DFT results

We ran r2SCAN+rVV10 on a freestanding (001)-oriented antipolar Pbca ZrO2 thin film with a thickness of 6 cation layers (indexed on a 10.1 × 5.3 × 5.1 Å cell, bare, doped with 1 Sr for Zr and 1 O vacancy per 53 Å² cell, dopants in the outermost cation layer) (remark: not checked against measurements) and found that its mean Sr ECoN is 3.9, its mean distance from Sr to its bonded neighbours is 2.446 Å, its mean QTAIM charge of Sr is 1.66 e, its distance from the O vacancy to the nearest Sr atom is 2.28 Å and its bond-vector change averaged over bonds far from the dopants is 0.03 Å.